* rhombohedral Sc-Ti-Re compound Sc2TiRe3 in R-3m, no. 166: r2SCAN meta-GGA calculated density 11.05 g/cm³, energy above the convex hull of competing phases 5 meV per atom, cohesive energy of the solid 6.24 eV/atom, Fermi-level density of states 1.00 per eV per atom
* orthorhombic La-Y-Mg compound La3Y2Mg3 in Immm, no. 71: r2SCAN meta-GGA calculated density 4.36 g/cm³, energy above the convex hull of competing phases 26 meV per atom, cohesive energy of the solid 3.22 eV/atom, Fermi-level density of states 1.32 per eV per atom
* CaSiF6 in Fm-3m: r2SCAN meta-GGA calculated density 2.48 g/cm³, energy above the convex hull of competing phases -60 meV per atom, cohesive energy of the solid 5.27 eV/atom; vs measured: CaSiF6 (phase not stated): density 2.66 g/cm³ (291 K)
* rock-salt cadmium(II) selenide: r2SCAN meta-GGA calculated density 6.92 g/cm³, energy above the convex hull of competing phases 104 meV per atom, cohesive energy of the solid 2.46 eV/atom; vs measured: CdSe (P63mc): cohesive energy 484 kJ/mol, or 2.51 eV per atom (heats of formation); CdSe (wurtzite, P63mc): density 5.6738 g/cm³ (298 K, X-ray density)
* WZ indium monophosphide: r2SCAN meta-GGA calculated density 4.70 g/cm³, energy above the convex hull of competing phases -277 meV per atom, cohesive energy of the solid 3.27 eV/atom; vs measured: InP (F-43m): density 4.79 g/cm³ (300 K), cohesive energy 3.48 eV per atom
* orthorhombic Co-Al compound CoAl4 in Imma, no. 74: r2SCAN meta-GGA calculated density 3.64 g/cm³, energy above the convex hull of competing phases 49 meV per atom, cohesive energy of the solid 4.07 eV/atom, Fermi-level density of states 0.28 per eV per atom
* CdTe (cadmium(II) telluride): r2SCAN+rVV10 calculated density 5.72 g/cm³, cohesive energy of the solid 2.42 eV/atom; vs measured: density 5.85 g/cm³ (300 K), cohesive energy 96 kcal/mol, or 2.08 eV per atom (four-coordinate structure)
* dolomite calcium magnesium dicarbonate: r2SCAN+rVV10 calculated density 2.91 g/cm³, energy above the convex hull of competing phases -2 meV per atom, cohesive energy of the solid 6.03 eV/atom; vs measured: density 2.8 g/cm³ (dolomite)
* hexagonal Ti-Ni-Be compound Ti2Ni3Be in P63/mmc, no. 194: r2SCAN meta-GGA calculated density 6.58 g/cm³, energy above the convex hull of competing phases 28 meV per atom, cohesive energy of the solid 4.93 eV/atom, Fermi-level density of states 0.97 per eV per atom
* monoclinic yttrium molybdenum oxide Y5Mo2O12 in C2, no. 5: r2SCAN+U calculated density 5.48 g/cm³, energy above the convex hull of competing phases -6 meV per atom
* tetragonal V-Ag-Al compound VAgAl in P4/nmm, no. 129: r2SCAN meta-GGA calculated density 6.79 g/cm³, cohesive energy of the solid 3.88 eV/atom, Fermi-level density of states 0.41 per eV per atom
* rhombohedral zirconium molybdenum carbide Zr16Mo4C19 in R3m, no. 160, nonmagnetic calculation: r2SCAN meta-GGA calculated density 6.91 g/cm³, cohesive energy of the solid 7.43 eV/atom, Fermi-level density of states 0.275 per eV per atom
* tetragonal bismuth scandium telluride BiSc4Te3 in I4/mmm, no. 139: r2SCAN meta-GGA calculated density 6.19 g/cm³, energy above the convex hull of competing phases 60 meV per atom, cohesive energy of the solid 4.32 eV/atom, Fermi-level density of states 0.64 per eV per atom
* monoclinic iron vanadium selenide Fe2VSe4 in C2/m, no. 12: r2SCAN meta-GGA calculated density 5.53 g/cm³, energy above the convex hull of competing phases 80 meV per atom, cohesive energy of the solid 4.00 eV/atom, Fermi-level density of states 0.29 per eV per atom
* orthorhombic neodymium rhodium germanide Nd2RhGe3 in Pmm2, no. 25: r2SCAN+rVV10 calculated density 7.78 g/cm³, energy above the convex hull of competing phases 61 meV per atom, Fermi-level density of states 0.40 per eV per atom
* orthorhombic titanium niobium silicide TiNb2Si6 in C222, no. 21: r2SCAN meta-GGA calculated density 5.16 g/cm³, energy above the convex hull of competing phases 0 meV per atom, cohesive energy of the solid 5.60 eV/atom, Fermi-level density of states 0.23 per eV per atom